First-principles data

formula & system & theory & remark & result \\
\hline
β-Si3N4(0001) with 6.0 OH and 6.0 NH per nm², carrying the product of O-H* + Mo(MeCp)(CO)2(NO) → O-Mo(CO)2(NO)* + MeCpH & reaction Mo(CO)2(NO)* + H2 → MoH(CO)2(NO)* + H* (with that H on an atom that held the fragment), 1.50 nm² cell & r2SCAN+rVV10 & not checked against measurements; the precursor's own reaction is doubtful; the slab has a lower form & activation barrier relative to the adsorbed state 1.23 eV; transition-state energy referenced to the reactants at infinite separation 0.97 eV; adsorbed-product state energy with respect to the isolated reactants 0.69 eV \\
amorphous SiO$_2$ surface with an OH density of 4.1 nm⁻² & reaction O-H* + Cu(hfac)2 → O-Cu(hfac)* + Hhfac (Cu(hfac)2 = bis(hexafluoroacetylacetonato)copper), surface cell area 2.90 nm² & rev-vdW-DF2//r2SCAN+rVV10 & r2SCAN+rVV10 missed its lab check on barriers; one patch of a glass that a learned potential made; the slab has a lower form & activation barrier relative to the adsorbed state 0.92 eV; transition-state energy referenced to the reactants at infinite separation -0.17 eV \\
bare TiN(100) & reaction RuCpEt(CO)2 → C9H9O2Ru* + H* (by C-H scission, with the H going to the surface's N; RuCpEt(CO)2 = dicarbonyl(cyclopentadienyl)(ethyl)ruthenium), 1.16 nm² cell & rev-vdW-DF2//r2SCAN+rVV10 & r2SCAN+rVV10 missed its lab check on barriers & activation barrier relative to the adsorbed state 1.43 eV; transition-state energy referenced to the reactants at infinite separation 0.15 eV \\
bare ruthenium(0001) & reaction Hf(MeCp)2Me2 → C14H19Hf* + H* (by C-H scission; Hf(MeCp)2Me2 = dimethylbis(methylcyclopentadienyl)hafnium), surface cell area 1.57 nm² & rev-vdW-DF2//r2SCAN+rVV10 & r2SCAN+rVV10 missed its lab check on barriers; a higher saddle may lie on the way; a lower path may exist; the adsorbed molecule has a nearly broken bond & activation barrier relative to the adsorbed state 0.33 eV \\
amorphous HfO2 with 6.7 OH per nm² & reaction OH* + BuSH → SBu* + H2O (BuSH = butanethiol), 1.19 nm² cell & rev-vdW-DF2//r2SCAN+rVV10 & r2SCAN+rVV10 missed its lab check on barriers; one patch of a glass that a learned potential made & activation barrier relative to the adsorbed state 0.59 eV; transition-state energy referenced to the reactants at infinite separation -0.36 eV \\